CaZnF4(001) on a Si(110) substrate, coincidence cell 3
functional: r²SCAN+rVV10
ideal work of separation: 1.04 J/m²
shortest interatomic distance across the interface: 1.67 Å
interfacial dipole shift: 0.367 eV

Mo(110)–YVO4(100) (zircon structure) interface
functional: r²SCAN+rVV10
remark: this method failed a lab check: a work of adhesion's change between two substrates
ideal work of separation: 1.46 J/m²
W_adh (upper limit 2 × metal surface energy): 1.46 J/m²
Young–Dupré contact angle: 125 °

CaMoO4(112) on a CaWO4(112) substrate, coincidence cell 3
functional: r²SCAN+rVV10
ideal work of separation: 1.65 J/m²
shortest interatomic distance across the interface: 2.43 Å
interfacial dipole shift: -0.203 eV

GaF3(0001) on a rhombohedral Ga2O3(0001) substrate, coincidence cell 2
functional: r²SCAN+rVV10
ideal work of separation: 1.78 J/m²
shortest interatomic distance across the interface: 1.93 Å
interfacial dipole shift: 2.26 eV

MoO3(100) on a hexagonal CdSe(11-20) substrate
functional: r²SCAN+rVV10
ideal work of separation: 0.224 J/m²
shortest interatomic distance across the interface: 2.82 Å
interfacial dipole shift: 0.897 eV

TiN(100) on a TiAlN2(001) [rock salt (100)] substrate
functional: r²SCAN+rVV10
ideal work of separation: 3.88 J/m²
shortest interatomic distance across the interface: 2.07 Å
contact potential difference: 1.16 eV

RbBr(100) on a CsPbF3(100) substrate
functional: r²SCAN+rVV10
ideal work of separation: 0.387 J/m²
shortest interatomic distance across the interface: 2.81 Å
interfacial dipole shift: 0.925 eV

cubic ZnS(110) on a CaTiO3(100) substrate
functional: r²SCAN+rVV10
ideal work of separation: 1.12 J/m²
shortest interatomic distance across the interface: 2.01 Å
interfacial dipole shift: 1.47 eV

TiO2(101) [I41/amd] on a CdP2(100) substrate, coincidence cell 2
functional: r²SCAN+rVV10
ideal work of separation: 0.654 J/m²
shortest interatomic distance across the interface: 2.27 Å
interfacial dipole shift: 0.294 eV

ThGe(100) on a TiN(100) substrate
functional: r²SCAN+rVV10
ideal work of separation: 1.67 J/m²
shortest interatomic distance across the interface: 2.58 Å
contact potential difference: 0.979 eV

ScF3(110) on a rhombohedral BaTiO3(11-20) substrate
functional: r²SCAN+rVV10
ideal work of separation: 2.27 J/m²
shortest interatomic distance across the interface: 1.99 Å
interfacial dipole shift: 2.43 eV

CaF2(111) on a Ca3SiO(110) substrate, coincidence cell 3
functional: r²SCAN+rVV10
ideal work of separation: 0.627 J/m²
shortest interatomic distance across the interface: 2.36 Å
interfacial dipole shift: -0.699 eV

Cu2HgSiTe4(001) on an AcOBr(001) substrate
functional: r²SCAN+rVV10
ideal work of separation: 0.377 J/m²
shortest interatomic distance across the interface: 2.78 Å
interfacial dipole shift: 0.0598 eV

CaO(100) on a GaP(100) substrate
functional: r²SCAN+rVV10
ideal work of separation: 0.896 J/m²
shortest interatomic distance across the interface: 1.95 Å
interfacial dipole shift: -2.78 eV

Fm-3m BaSe(100) on P3121 BeF2(10-11)
functional: r²SCAN+rVV10
ideal work of separation: 0.444 J/m²
shortest interatomic distance across the interface: 2.27 Å
interfacial dipole shift: -0.431 eV

Ag(110) on an In2O3(110) substrate
functional: r²SCAN+rVV10
remark: this method failed a lab check: work of separation
ideal work of separation: 1.32 J/m²

YN(100) on a RbLaO2(10-14) substrate
functional: r²SCAN+rVV10
ideal work of separation: 0.632 J/m²
shortest interatomic distance across the interface: 2.40 Å
interfacial dipole shift: 1.55 eV

Ru(10-10) on a Ti9Se2(010) substrate
functional: r²SCAN+rVV10
ideal work of separation: 3.89 J/m²
shortest interatomic distance across the interface: 2.27 Å
contact potential difference: 0.815 eV

P-3m1 MgO2H2(0001) on R-3m Ca2Pt3O8(0001)
functional: r²SCAN+rVV10
ideal work of separation: 1.16 J/m²
shortest interatomic distance across the interface: 1.80 Å
interfacial dipole shift: -0.613 eV

P-6m2 ZrTe(11-20) on P63/mmc CuS(0001)
functional: r²SCAN+rVV10
ideal work of separation: 2.49 J/m²
shortest interatomic distance across the interface: 2.52 Å
contact potential difference: -0.0725 eV

I41/amd YSi2(001) on I41/amd TiO2(112)
functional: r²SCAN+rVV10
remark: this method failed a lab check: work of separation
ideal work of separation: 0.941 J/m²

Al(100) on a monoclinic Al2O3(100) substrate
functional: r²SCAN+rVV10
remark: this method failed a lab check: work of separation
ideal work of separation: 0.347 J/m²

P63mc AlN(10-10) on R-3c Al2O3(01-12)
functional: r²SCAN+rVV10
ideal work of separation: 1.53 J/m²
shortest interatomic distance across the interface: 1.84 Å
interfacial dipole shift: 0.0891 eV

Fm-3m RbBr(100) on I4/mmm Ba2ZrS4(001), fit 2
functional: r²SCAN+rVV10
ideal work of separation: 0.394 J/m²
shortest interatomic distance across the interface: 3.12 Å
interfacial dipole shift: -0.697 eV

SrS(100) on a cubic GeTe(100) substrate, coincidence cell 2
functional: r²SCAN+rVV10
ideal work of separation: 0.441 J/m²
shortest interatomic distance across the interface: 2.49 Å
interfacial dipole shift: -0.901 eV

Au(111) on a Pt2Si(101) substrate, coincidence cell 2
functional: r²SCAN+rVV10
ideal work of separation: 2.21 J/m²
shortest interatomic distance across the interface: 2.64 Å
contact potential difference: 0.189 eV

Im-3m W(110) on P42/mnm ZnF2(110)
functional: r²SCAN+rVV10
remark: this method failed a lab check: work of separation
ideal work of separation: 0.993 J/m²

LaSe(100) on a RuAl(100) substrate
functional: r²SCAN+rVV10
ideal work of separation: 3.08 J/m²
shortest interatomic distance across the interface: 2.68 Å
contact potential difference: -2.16 eV

Cmcm Sr2Ta2O7(010) on Pm-3m SrTiO3(110)
functional: r²SCAN+rVV10
ideal work of separation: 1.08 J/m²
shortest interatomic distance across the interface: 2.39 Å
interfacial dipole shift: -0.313 eV

t-ZrO2(001) on a SbI3(10-11) substrate, coincidence cell 2
functional: r²SCAN+rVV10
ideal work of separation: 0.360 J/m²
shortest interatomic distance across the interface: 2.32 Å
interfacial dipole shift: -0.0609 eV

MnGa(001) on a cubic ZnS(100) substrate
functional: r²SCAN+rVV10
remark: this method failed a lab check: work of separation
ideal work of separation: 2.15 J/m²

Fm-3m MgS(100) on P-4m2 AlInP2(100) [zincblende (110)], fit 2
functional: r²SCAN+rVV10
ideal work of separation: 0.414 J/m²
shortest interatomic distance across the interface: 2.37 Å
interfacial dipole shift: -1.54 eV